[r2SCAN+U+rVV10] ordered Sr0.5Ca0.5FeO2 (P4/mmm, No. 123): magnetic energy difference ΔE = E_other − E_FM (lowest-energy other order) = -132 meV per magnetic atom
[r2SCAN+U] BaFeO3 (R3m, No. 160): magnetic energy difference ΔE = E_other − E_FM (lowest-energy other order) = -63 meV per magnetic atom
[r2SCAN] MnTaV (Imma, No. 74): magnetic energy difference ΔE = E_other − E_FM (lowest-energy other order) = -14 meV per magnetic atom
[r2SCAN+U] Ag3Ni2F7 (Amm2): magnetic energy difference ΔE = E_other − E_FM (lowest-energy other order) = -7 meV per magnetic atom
[r2SCAN+U+rVV10] CrRuBr6 (R3): magnetic energy difference ΔE = E_other − E_FM (lowest-energy other order) = -7 meV per magnetic atom
[r2SCAN+U] SrCrO2 (Amm2): magnetic energy difference ΔE = E_other − E_FM (lowest-energy other order) = -244.6 meV per magnetic atom
[PBE] CuP2O6 (copper metaphosphate) (I4_122, No. 98): magnetic energy difference ΔE = E_other − E_FM (lowest-energy other order) = 0.0 meV per magnetic atom
[r2SCAN+U+rVV10] KMnO2 (P2_1/m, No. 11): magnetic energy difference ΔE = E_other − E_FM (lowest-energy other order) = -46.7 meV per magnetic atom